Relaxed structures from a DFT study of N on O's site next to a vacancy of Sc in Sc2O3 (Ia-3)

They can include metastable forms and reference structures, such as a clean host or a free molecule. Learned potentials proposed many of the starting structures, and made any amorphous part.

A periodic cell (NO95Sc63, charge +1, net moment 1 μB), relaxed in DD-r2SCAN (23.5% exact exchange):
159
Lattice="0 9.7988 9.7988 -9.7988 -9.7988 0 0 -9.7988 9.7988" pbc="T T T"
O -1.506 -1.173 1.054
O -3.828 -3.372 1.182
O -6.039 -5.966 1.504
Sc -7.344 -7.349 2.445
Sc -0.344 0.008 2.443
Sc -4.569 -4.885 2.467
Sc -2.446 -2.409 2.489
O -8.636 -8.725 3.367
O -6.05 -3.832 3.377
O -3.731 -1.057 3.402
O -5.953 -8.285 3.713
O -3.846 -6.396 3.716
O -1.052 -1.504 3.737
O -8.288 -6.057 3.825
O -3.391 -3.726 3.844
O -1.512 1.168 3.846
Sc -9.788 -7.351 4.546
Sc -4.899 -2.44 4.561
Sc -7.346 -9.448 4.907
Sc -2.457 -5.229 4.932
Sc -7.318 -4.555 4.871
Sc -2.426 -0.373 4.898
Sc -9.788 -12.222 5.285
Sc -4.918 -7.357 5.256
O -6.391 -6.051 5.935
O -3.422 1.138 5.911
O -8.274 -10.952 5.975
O -3.365 -8.64 5.959
O -8.742 -8.268 6.03
O -1.514 -3.734 5.98
O -1.067 -6.411 6.073
O -5.959 -3.377 6.062
O -3.838 -1.511 6.074
O -1.069 3.401 6.158
O -8.606 -3.789 6.342
O -8.636 -13.635 6.417
O -6.039 -8.739 6.375
O -3.735 -5.97 6.413
O -1.16 -1.078 6.404
Sc -2.47 2.273 7.204
Sc -7.353 -12.242 7.349
Sc -4.548 -9.803 7.337
Sc -5.25 -4.909 7.341
Sc -7.336 -2.44 7.339
Sc -4.585 -0.025 7.343
Sc -0.182 4.931 7.253
Sc -9.432 -9.724 7.406
Sc -2.455 -7.351 7.358
Sc -7.402 -7.349 7.379
Sc -0.353 -4.896 7.363
Sc -2.439 -2.442 7.356
O -8.553 -5.833 8.208
O -1.273 1.009 8.198
O -8.643 -15.769 8.291
O -6.027 -10.9 8.27
O -1.168 -8.733 8.292
O -3.743 -3.827 8.29
O -6.079 -1.066 8.287
O -8.732 -11.342 8.647
O -8.077 -8.762 8.583
O -3.844 -8.304 8.638
O -5.947 -6.401 8.633
O -1.078 -3.383 8.65
O -8.763 -1.55 8.631
O -3.848 1.534 8.59
O -6.402 -13.546 8.732
O -3.352 -10.991 8.72
O -1.521 -6.062 8.748
O -6.424 -3.729 8.74
O -3.403 -1.148 8.745
O -1.048 6.172 8.661
Sc -4.91 -12.239 9.428
Sc -0.009 -7.348 9.457
Sc -4.903 -2.456 9.453
Sc -7.378 -5.247 9.716
Sc -2.432 0.367 9.705
Sc -7.354 -15.047 9.796
Sc -7.342 -10.144 9.763
Sc -2.455 -9.454 9.797
Sc -2.461 -4.547 9.801
Sc -7.359 -0.357 9.806
Sc -2.508 5.348 9.925
Sc -9.791 -12.234 10.147
Sc -4.926 -7.356 10.142
Sc -4.901 2.447 10.125
Sc -9.792 -2.479 10.154
N -0.372 2.903 10.443
O -6.391 1.157 10.847
O -3.334 3.742 10.788
O -8.29 -13.536 10.856
O -6.411 -8.65 10.891
O -3.426 -6.059 10.871
O -8.324 -3.808 10.89
O -1.483 -1.057 10.868
O -8.731 -16.209 10.964
O -5.933 -11.325 10.96
O -1.075 -8.282 10.97
O -8.971 -6.595 10.985
O -3.842 -3.377 10.966
O -5.972 -1.516 10.96
O -0.86 1.749 10.965
O -8.618 -10.868 11.327
O -3.737 -8.736 11.317
O -6.158 -5.982 11.31
O -1.174 -3.804 11.318
O -8.642 -1.098 11.304
O -3.673 1.094 11.288
O -1.184 6.006 11.369
Sc -9.457 -14.688 12.247
Sc -7.339 -12.247 12.23
Sc -5.245 -9.812 12.242
Sc -4.579 -4.903 12.242
Sc -2.46 -2.43 12.236
Sc -5.232 0.006 12.239
Sc -7.329 -7.41 12.277
Sc -2.465 -7.349 12.255
Sc -9.489 -4.843 12.323
Sc -7.341 -2.456 12.251
Sc -0.293 -0.026 12.277
Sc -2.492 2.493 12.293
O -8.631 -8.747 13.22
O -1.174 -5.955 13.217
O -6.071 -3.836 13.188
O -3.731 -1.053 13.187
O -1.182 3.853 13.217
O -8.723 -13.178 13.51
O -5.977 -8.285 13.538
O -3.854 -6.4 13.541
O -8.739 -3.376 13.55
O -1.051 -1.494 13.52
O -6.41 -10.962 13.634
O -8.298 -6.06 13.601
O -3.39 -3.731 13.622
O -6.407 -1.162 13.617
O -1.515 1.171 13.58
Sc -4.902 -2.45 14.347
Sc -0.007 2.455 14.359
Sc -7.348 -9.459 14.718
Sc -2.458 -5.231 14.707
Sc -7.351 -4.549 14.707
Sc -2.448 -0.345 14.698
Sc -9.784 -12.224 15.014
Sc -4.932 -7.33 15.039
O -1.479 -3.721 15.733
O -8.284 -10.95 15.772
O -6.425 -6.065 15.764
O -8.746 -8.284 15.87
O -5.956 -3.399 15.859
O -3.808 -1.54 15.858
O -6.071 -8.732 16.213
O -3.728 -5.993 16.229
O -1.159 -1.078 16.215
Sc -2.441 -2.481 17.129
Sc -9.46 -9.799 17.156
Sc -7.365 -7.353 17.157
Sc -5.249 -4.91 17.156
O -3.715 -3.867 18.112
O -5.976 -6.42 18.432
O -8.295 -8.65 18.541

A periodic cell (NO95Sc63, charge +4), relaxed in r2SCAN:
159
Lattice="0 9.8338 9.8338 -9.8338 -9.8338 0 0 -9.8338 9.8338" pbc="T T T"
O -1.513 -1.163 1.072
O -3.869 -3.393 1.168
O -6.082 -5.981 1.509
Sc -4.585 -4.873 2.449
Sc -7.378 -7.363 2.463
Sc -2.479 -2.436 2.451
Sc -0.344 -0.002 2.461
O -8.655 -8.77 3.433
O -6.087 -3.858 3.417
O -3.744 -1.053 3.415
O -5.972 -8.318 3.771
O -3.879 -6.415 3.778
O -1.08 -1.512 3.775
O -1.522 1.175 3.84
O -8.322 -6.086 3.861
O -3.401 -3.739 3.853
Sc -4.911 -2.461 4.587
Sc -0.017 2.464 4.565
Sc -7.348 -9.462 4.91
Sc -2.467 -5.236 4.95
Sc -7.398 -4.546 4.918
Sc -2.476 -0.317 4.905
Sc -4.914 -7.389 5.3
Sc -0.024 -2.462 5.268
O -8.314 -11.019 5.959
O -3.379 -8.659 5.954
O -6.429 -6.061 5.966
O -1.521 -3.719 5.99
O -3.403 1.193 5.992
O -1.049 -6.421 6.059
O -5.975 -3.39 6.093
O -3.835 -1.506 6.102
O -1.084 3.359 6.087
O -8.77 -8.32 6.18
O -8.664 -13.681 6.426
O -3.735 -5.978 6.432
O -6.106 -8.726 6.484
O -8.66 -3.864 6.453
O -1.18 -0.989 6.495
Sc -9.424 -9.951 7.221
Sc -7.365 -7.193 7.292
Sc -5.215 -4.885 7.345
Sc -4.58 0.007 7.347
Sc -7.354 -12.321 7.374
Sc -4.557 -9.831 7.379
Sc -2.432 -7.374 7.377
Sc -0.334 -4.924 7.384
Sc -2.467 -2.483 7.377
Sc -7.386 -2.442 7.364
Sc -2.553 2.624 7.354
Sc -0.355 4.846 7.461
O -8.657 -15.819 8.314
O -6.083 -10.898 8.323
O -1.164 -8.759 8.311
O -3.728 -3.842 8.316
O -6.082 -1.059 8.321
O -8.579 -5.925 8.372
O -3.838 -8.314 8.647
O -5.946 -6.423 8.618
O -8.741 -11.228 8.673
O -1.044 -3.365 8.662
O -8.764 -1.525 8.671
O -3.771 1.478 8.677
O -1.692 3.812 8.671
O -1.075 6.438 8.681
O -6.454 -13.578 8.753
O -3.395 -11.005 8.757
O -1.511 -6.074 8.763
O -6.407 -3.724 8.759
O -3.42 -1.199 8.793
O -0.935 1.021 8.781
O -8.677 -8.498 9.138
Sc -9.83 -17.213 9.49
Sc -4.876 -12.315 9.456
Sc -4.937 -2.468 9.492
N -0.007 1.431 9.562
Sc -7.296 -5.187 9.721
Sc -7.383 -15.107 9.833
Sc -2.448 -9.486 9.825
Sc -2.451 -4.566 9.836
Sc -7.38 -0.346 9.828
Sc -2.464 5.259 9.816
Sc -7.259 -10.317 9.934
Sc -2.702 0.211 9.915
Sc -4.905 -7.385 10.149
Sc -9.817 -12.292 10.184
Sc -4.931 2.489 10.179
Sc -0.023 7.373 10.176
O -0.278 1.835 10.692
O -8.319 -13.579 10.888
O -6.469 -8.697 10.865
O -3.44 -6.08 10.882
O -8.379 -3.908 10.944
O -6.404 1.17 10.91
O -3.397 3.738 10.941
O -8.76 -16.269 11.01
O -5.956 -11.391 11.018
O -1.066 -8.316 11.005
O -3.852 -3.394 11.002
O -5.983 -1.527 11.011
O -1.445 -1.011 10.952
O -3.762 -8.768 11.334
O -6.194 -6.032 11.317
O -1.167 -3.797 11.342
O -8.621 -10.942 11.376
O -8.658 -1.11 11.357
O -3.706 1.077 11.393
O -1.206 6.016 11.374
Sc -9.487 -14.753 12.291
Sc -7.361 -12.343 12.331
Sc -5.222 -9.878 12.297
Sc -2.465 -7.379 12.276
Sc -4.595 -4.931 12.279
Sc -7.358 -2.458 12.279
Sc -2.486 -2.482 12.307
Sc -5.292 -0.005 12.32
Sc -7.233 -7.478 12.391
Sc -9.581 -4.734 12.423
Sc -2.594 2.553 12.412
Sc -0.251 -0.184 12.466
O -8.616 -8.792 13.244
O -1.173 -5.981 13.222
O -6.103 -3.862 13.225
O -3.75 -1.07 13.221
O -1.202 3.851 13.223
O -8.354 -6.091 13.482
O -1.476 1.153 13.524
O -8.773 -13.232 13.588
O -5.94 -8.346 13.576
O -3.87 -6.43 13.561
O -8.783 -3.361 13.611
O -1.071 -1.579 13.621
O -6.422 -11.016 13.688
O -3.409 -3.751 13.66
O -6.447 -1.171 13.682
Sc -9.827 -7.382 14.362
Sc -4.917 -2.461 14.395
Sc -2.445 -5.253 14.723
Sc -7.366 -4.577 14.742
Sc -7.364 -9.526 14.795
Sc -2.475 -0.362 14.759
Sc -4.908 -7.365 15.097
Sc -0.009 -2.517 15.162
O -8.322 -11.013 15.823
O -6.47 -6.096 15.775
O -1.524 -3.782 15.84
O -8.774 -8.318 15.9
O -6.008 -3.398 15.903
O -3.854 -1.513 15.903
O -3.784 -5.952 16.233
O -6.083 -8.765 16.262
O -1.176 -1.074 16.265
Sc -9.494 -9.836 17.215
Sc -7.394 -7.382 17.204
Sc -5.294 -4.903 17.205
Sc -2.453 -2.475 17.205
O -3.775 -3.847 18.133
O -5.963 -6.446 18.479
O -8.312 -8.665 18.598

A periodic cell (NO95Sc63, charge +2), relaxed in r2SCAN:
159
Lattice="0 9.8338 9.8338 -9.8338 -9.8338 0 0 -9.8338 9.8338" pbc="T T T"
O -1.51 -1.18 1.054
O -3.857 -3.378 1.188
O -6.052 -5.986 1.503
Sc -7.371 -7.374 2.455
Sc -4.594 -4.886 2.472
Sc -2.457 -2.408 2.499
Sc -0.344 0.01 2.454
O -8.663 -8.759 3.386
O -6.073 -3.853 3.39
O -3.74 -1.06 3.414
O -5.97 -8.313 3.731
O -3.881 -6.417 3.731
O -8.316 -6.083 3.842
O -1.055 -1.512 3.755
O -3.402 -3.74 3.856
O -1.517 1.173 3.862
Sc -9.824 -7.377 4.568
Sc -4.917 -2.45 4.578
Sc -7.376 -9.476 4.933
Sc -2.463 -5.243 4.95
Sc -7.348 -4.574 4.89
Sc -2.434 -0.373 4.916
Sc -9.826 -12.242 5.328
Sc -4.953 -7.386 5.291
O -3.429 1.143 5.937
O -8.307 -10.979 6.008
O -3.374 -8.667 5.965
O -6.422 -6.074 5.965
O -1.519 -3.743 5.992
O -8.778 -8.291 6.07
O -1.064 -6.432 6.075
O -5.979 -3.388 6.085
O -3.855 -1.519 6.094
O -1.073 3.408 6.193
O -8.665 -13.68 6.44
O -6.068 -8.766 6.412
O -3.743 -5.985 6.426
O -8.633 -3.817 6.376
O -1.173 -1.067 6.444
Sc -2.486 2.28 7.24
Sc -0.187 4.945 7.29
Sc -7.384 -12.28 7.38
Sc -4.561 -9.835 7.365
Sc -7.436 -7.37 7.421
Sc -2.457 -7.377 7.378
Sc -5.26 -4.924 7.355
Sc -0.352 -4.915 7.386
Sc -2.452 -2.462 7.375
Sc -7.363 -2.441 7.359
Sc -4.614 -0.03 7.357
Sc -9.472 -9.749 7.45
O -8.672 -15.823 8.317
O -6.055 -10.926 8.299
O -1.173 -8.764 8.317
O -8.6 -5.86 8.287
O -3.754 -3.847 8.319
O -6.106 -1.068 8.317
O -1.277 1.033 8.279
O -8.128 -8.771 8.649
O -3.884 1.52 8.615
O -8.766 -11.373 8.681
O -3.856 -8.328 8.659
O -5.96 -6.413 8.66
O -1.078 -3.395 8.674
O -8.799 -1.559 8.659
O -1.058 6.192 8.696
O -6.431 -13.589 8.763
O -3.366 -11.028 8.752
O -1.526 -6.086 8.771
O -6.442 -3.73 8.769
O -3.423 -1.171 8.772
Sc -4.936 -12.275 9.454
Sc -0.009 -7.374 9.491
Sc -4.92 -2.468 9.487
Sc -7.359 -5.228 9.738
Sc -2.491 0.325 9.725
Sc -7.383 -15.102 9.829
Sc -7.367 -10.18 9.803
Sc -2.461 -9.486 9.83
Sc -2.468 -4.567 9.833
Sc -7.388 -0.356 9.838
Sc -2.542 5.387 9.953
Sc -9.824 -12.284 10.181
Sc -4.933 -7.381 10.175
Sc -9.832 -2.485 10.186
Sc -4.926 2.455 10.152
N -0.3 2.824 10.514
O -3.311 3.742 10.817
O -8.321 -13.586 10.892
O -6.432 -8.675 10.936
O -8.985 -6.742 10.943
O -3.436 -6.083 10.909
O -1.478 -1.047 10.918
O -6.411 1.164 10.885
O -0.773 1.734 10.947
O -8.762 -16.268 11.005
O -5.952 -11.366 11
O -1.074 -8.312 11.012
O -8.367 -3.849 10.952
O -3.86 -3.389 11.007
O -5.989 -1.522 11.002
O -6.18 -6.001 11.349
O -8.669 -1.108 11.342
O -3.679 1.093 11.325
O -8.639 -10.917 11.371
O -3.747 -8.771 11.353
O -1.182 -3.818 11.356
O -1.198 6.026 11.409
Sc -9.491 -14.743 12.293
Sc -7.361 -12.301 12.274
Sc -5.253 -9.862 12.28
Sc -2.472 -7.377 12.301
Sc -4.59 -4.922 12.291
Sc -2.478 -2.451 12.28
Sc -7.352 -2.449 12.295
Sc -5.256 0.007 12.289
Sc -7.28 -7.45 12.369
Sc -9.534 -4.764 12.431
Sc -0.272 -0.102 12.371
Sc -2.577 2.503 12.383
O -6.096 -3.851 13.235
O -3.743 -1.054 13.232
O -1.194 3.854 13.225
O -8.644 -8.779 13.263
O -1.18 -5.974 13.271
O -8.755 -13.226 13.562
O -5.969 -8.329 13.598
O -3.872 -6.423 13.593
O -8.341 -6.069 13.593
O -8.77 -3.353 13.619
O -1.057 -1.525 13.583
O -1.51 1.17 13.582
O -6.431 -11.009 13.684
O -3.402 -3.744 13.674
O -6.432 -1.165 13.67
Sc -4.919 -2.458 14.398
Sc -0.004 2.461 14.387
Sc -7.371 -9.504 14.778
Sc -2.464 -5.254 14.766
Sc -7.367 -4.556 14.768
Sc -2.465 -0.353 14.755
Sc -9.82 -12.285 15.084
Sc -4.939 -7.352 15.108
O -8.316 -10.996 15.825
O -6.458 -6.089 15.805
O -1.486 -3.737 15.796
O -8.783 -8.313 15.918
O -5.981 -3.408 15.915
O -3.824 -1.543 15.915
O -6.098 -8.765 16.271
O -3.744 -6.015 16.297
O -1.168 -1.079 16.272
Sc -9.497 -9.832 17.216
Sc -7.399 -7.379 17.216
Sc -5.275 -4.923 17.218
Sc -2.451 -2.487 17.19
O -3.739 -3.874 18.171
O -5.997 -6.442 18.489
O -8.324 -8.679 18.605

A periodic cell (NO95Sc63, charge +1, net moment 1 μB), relaxed in r2SCAN:
159
Lattice="0 9.8338 9.8338 -9.8338 -9.8338 0 0 -9.8338 9.8338" pbc="T T T"
O -1.512 -1.177 1.056
O -3.842 -3.383 1.187
O -6.063 -5.986 1.51
Sc -7.371 -7.375 2.454
Sc -4.584 -4.902 2.476
Sc -2.453 -2.417 2.498
Sc -0.347 0.009 2.452
O -8.666 -8.758 3.38
O -6.072 -3.849 3.388
O -3.742 -1.059 3.413
O -5.973 -8.314 3.725
O -3.861 -6.421 3.725
O -1.053 -1.51 3.749
O -8.317 -6.081 3.841
O -3.403 -3.738 3.86
O -1.518 1.174 3.862
Sc -9.824 -7.377 4.563
Sc -4.916 -2.449 4.575
Sc -7.372 -9.481 4.925
Sc -2.465 -5.25 4.949
Sc -7.344 -4.571 4.888
Sc -2.434 -0.376 4.916
Sc -9.823 -12.266 5.305
Sc -4.937 -7.384 5.276
O -3.431 1.144 5.931
O -8.304 -10.992 5.995
O -3.376 -8.67 5.978
O -6.413 -6.075 5.954
O -1.521 -3.746 5.999
O -8.776 -8.297 6.055
O -1.068 -6.436 6.098
O -5.979 -3.389 6.086
O -3.854 -1.516 6.097
O -1.07 3.414 6.181
O -8.666 -13.685 6.44
O -6.062 -8.772 6.398
O -3.746 -5.989 6.436
O -8.636 -3.807 6.366
O -1.166 -1.081 6.428
Sc -2.48 2.282 7.23
Sc -0.185 4.948 7.282
Sc -7.381 -12.286 7.375
Sc -9.465 -9.758 7.434
Sc -4.562 -9.838 7.363
Sc -7.43 -7.375 7.407
Sc -2.464 -7.378 7.384
Sc -5.27 -4.927 7.366
Sc -0.356 -4.914 7.389
Sc -2.448 -2.451 7.381
Sc -7.362 -2.448 7.366
Sc -4.6 -0.025 7.37
O -8.586 -5.858 8.241
O -1.276 1.014 8.229
O -8.672 -15.823 8.319
O -6.051 -10.935 8.298
O -1.173 -8.766 8.321
O -3.755 -3.844 8.319
O -6.102 -1.068 8.315
O -8.107 -8.79 8.618
O -3.865 1.539 8.62
O -8.766 -11.383 8.677
O -3.86 -8.333 8.667
O -5.967 -6.424 8.662
O -1.079 -3.395 8.679
O -8.797 -1.556 8.66
O -1.049 6.196 8.691
O -6.426 -13.593 8.765
O -3.364 -11.03 8.753
O -1.527 -6.085 8.781
O -6.448 -3.742 8.772
O -3.414 -1.154 8.779
Sc -4.928 -12.283 9.459
Sc -0.009 -7.374 9.49
Sc -4.92 -2.466 9.486
Sc -2.441 0.368 9.739
Sc -7.38 -15.102 9.831
Sc -7.369 -10.183 9.798
Sc -2.464 -9.486 9.832
Sc -7.404 -5.265 9.75
Sc -2.47 -4.562 9.836
Sc -7.386 -0.36 9.841
Sc -2.518 5.366 9.961
Sc -9.826 -12.277 10.186
Sc -4.944 -7.381 10.18
Sc -9.827 -2.487 10.191
Sc -4.919 2.454 10.163
N -0.382 2.926 10.487
O -3.347 3.753 10.822
O -8.319 -13.583 10.892
O -6.434 -8.68 10.927
O -3.437 -6.082 10.907
O -8.353 -3.818 10.927
O -1.489 -1.065 10.905
O -6.415 1.163 10.884
O -8.765 -16.267 11.005
O -5.951 -11.368 11.001
O -1.077 -8.31 11.011
O -8.992 -6.619 11.019
O -3.858 -3.388 11.007
O -5.991 -1.522 11.001
O -0.864 1.744 10.999
O -8.671 -1.099 11.345
O -3.686 1.096 11.33
O -8.647 -10.906 11.369
O -3.749 -8.769 11.358
O -6.179 -6.001 11.352
O -1.181 -3.82 11.359
O -1.189 6.026 11.411
Sc -9.49 -14.741 12.291
Sc -7.366 -12.291 12.273
Sc -5.264 -9.849 12.285
Sc -7.35 -7.437 12.323
Sc -2.474 -7.374 12.299
Sc -4.594 -4.921 12.286
Sc -7.367 -2.464 12.295
Sc -2.47 -2.439 12.279
Sc -5.251 0.007 12.283
Sc -0.296 -0.029 12.322
Sc -2.499 2.504 12.334
Sc -9.521 -4.861 12.365
O -6.095 -3.852 13.234
O -3.743 -1.054 13.234
O -8.66 -8.781 13.266
O -1.18 -5.974 13.265
O -1.186 3.868 13.267
O -8.756 -13.225 13.557
O -5.995 -8.315 13.585
O -3.871 -6.423 13.587
O -8.773 -3.388 13.596
O -1.052 -1.501 13.567
O -1.521 1.177 13.631
O -6.433 -11.004 13.685
O -8.326 -6.083 13.652
O -3.402 -3.743 13.672
O -6.431 -1.168 13.668
Sc -4.92 -2.459 14.397
Sc -0.006 2.464 14.408
Sc -7.374 -9.493 14.77
Sc -2.466 -5.251 14.761
Sc -7.378 -4.563 14.759
Sc -2.457 -0.347 14.751
Sc -9.82 -12.268 15.07
Sc -4.95 -7.354 15.095
O -8.312 -10.992 15.826
O -6.45 -6.088 15.818
O -1.486 -3.731 15.786
O -8.779 -8.313 15.928
O -5.976 -3.41 15.917
O -3.824 -1.546 15.917
O -6.093 -8.765 16.271
O -3.742 -6.011 16.286
O -1.165 -1.078 16.273
Sc -9.493 -9.834 17.218
Sc -7.392 -7.379 17.219
Sc -5.269 -4.927 17.217
Sc -2.449 -2.49 17.19
O -3.728 -3.881 18.175
O -5.995 -6.443 18.496
O -8.323 -8.679 18.61
